First-principles data

La6NiRu2 (space group C2/m, monoclinic), Ru-99 Mossbauer data
functional: r2SCAN meta-GGA
δ(Ru) relative to metallic Ru: 0.35 mm/s
eQV_zz(Ru): -0.34 mm/s
Ru-site Vzz: -4.44 ×10²¹ V/m²
quadrupole asymmetry parameter for ruthenium: 0.48

Ba3Ru2Sn7 (space group Cmmm, orthorhombic), Ru-99 Mossbauer data
functional: r2SCAN meta-GGA
δ(Ru) relative to metallic Ru: -0.49 mm/s
eQV_zz(Ru): 0.19 mm/s
Ru-site Vzz: 2.51 ×10²¹ V/m²
quadrupole asymmetry parameter for ruthenium: 0.16